Simulation summary

compound & case & theory & remark & core-level W 4f7/2 binding-energy shift (relative to W bonded to 6 F in gaseous WF6) [eV] & final-state (screening) part of the W 4f7/2 shift (relative to W bonded to 6 F in gaseous WF6) [eV] \\
\hline
α-cristobalite SiO2(101) with 4.9 Q³ silanols/nm² & W atom (in F4HO2W; bonded to 4 F and O, and to O of the surface) of the adsorbed product of the step O-WF5* + H2O2 → O-WF4(OOH)* + HF (earlier: WF6 binds at O-H and loses F as HF), coverage 0.61 per nm² & r²SCAN ΔSCF on r²SCAN+rVV10 geometries & not checked against measurements; the product may have lower forms; less sure, as electrons probably drifted into a level that the hole pulls down; less sure for a transition metal in a compound & -2.99 & -1.48 \\